[WC] MgTlInSnS4 in I222 (remark: doubtful: it includes the strain energy of another functional's geometry): ΔE_mix vs. I-42m MgTl2SnS4 and I-42m MgIn2SnS4 = 0.801 meV per atom